Simulation summary

PdWTe3Se in #156 by AM05 (remark: doubtful: it includes the strain energy of another functional's geometry) → energy of formation 0.0 eV/atom
HfZrTaS6 in Cm by r²SCAN+D3(BJ) → energy of formation -1.6 eV/atom
AlLiMg2Te4 in #121 by DFT (LDA) (remark: doubtful: it includes the strain energy of another functional's geometry) → energy of formation -0.8 eV/atom
SrLi2Na2P2 in #166 by rSCAN (remark: doubtful: it includes the strain energy of another functional's geometry) → energy of formation -0.8 eV/atom
C9H3I2NO2S in C2/c by HSE06+D3(BJ) → energy of formation 0.0 eV/atom
IrSr2O4 in #10 by DFT-PBEsol → energy of formation -1.9 eV/atom
Sn2Pb4S3Se3 in #8 by TM (remark: doubtful: it includes the strain energy of another functional's geometry) → energy of formation -0.5 eV/atom
Ga3AlPSb3 in Pmm2 by vdW-DF2 (remark: doubtful: it includes the strain energy of another functional's geometry) → energy of formation -0.2 eV/atom
MoIrCo3Ni3 in P-4m2 by DFT (LDA) (remark: doubtful) → energy of formation 0.0 eV/atom
Fe5Si2Ge in I4/mmm by DFT-PBEsol → energy of formation -0.4 eV/atom
Ti3TaP2 in #107 by DFT-r2SCAN → energy of formation -1.0 eV/atom
Bi2AuPt in #164 by DFT-HSE06 → energy of formation -0.2 eV/atom
Lu5Sb3S in #193 by PET-OMAD-S (machine-learned potential) → energy of formation -1.2 eV/atom
Ca4Cd2As2BiSb in #8 by DFT-PBEsol → energy of formation -0.8 eV/atom
NiFe2Mn3 in #139 by DFT-r2SCAN → energy of formation 0.1 eV/atom
Pt5Fe in #12 by DFT-PBEsol (remark: doubtful: the run may have ended in a false, metastable or unconverged electronic or spin state) → energy of formation 0.0 eV/atom
PdSrSb2O6 in #146 by MACE-MPA-0 (machine-learned potential) → energy of formation -1.4 eV/atom
SnIr in #166 by RPA@r²SCAN → energy of formation 0.0 eV/atom
RbAu2PSe4 in I222 by r²SCAN+SOC → energy of formation -0.4 eV/atom
BaZrPd2Sb2 in P-3m1 by DFT-PBEsol → energy of formation -0.9 eV/atom
GaAlPd5Mg in #107 by MS0 → energy of formation -0.8 eV/atom
CuPdPtNi in #216 by PET-OMat-S (machine-learned potential) → energy of formation 0.0 eV/atom
CdAuKTe2 in #13 by DFT-PBEsol → energy of formation -0.5 eV/atom
Al2Nb4BC in #149 by DFT-r2SCAN → energy of formation -0.6 eV/atom
CdMgSeTe in R3m by DFT-HSE06 → energy of formation -0.9 eV/atom
GaCdNi2Fe4 in #115 by DFT-PBEsol → energy of formation 0.0 eV/atom
Al5Ti4Cu in #123 by DFT-r2SCAN → energy of formation -0.4 eV/atom
ZnIr4Sc3 in #166 by DFT-r2SCAN → energy of formation -0.9 eV/atom
Zn2SiSe4 in Fd-3m by DFT (LDA) → energy of formation -0.3 eV/atom
CuAu5In2 in Pmm2 by DFT-r2SCAN → energy of formation -0.1 eV/atom
ZnAs2 in #164 by DFT-HSE06 (remark: doubtful: it includes the strain energy of another functional's geometry) → energy of formation 0.1 eV/atom; vs observed: ZnAs2 (P21/c): formation enthalpy -41.8 kJ/mol (single crystal, 298.15 K)
NbMoRuIr5 in Pmm2 by DFT-r2SCAN → energy of formation -0.5 eV/atom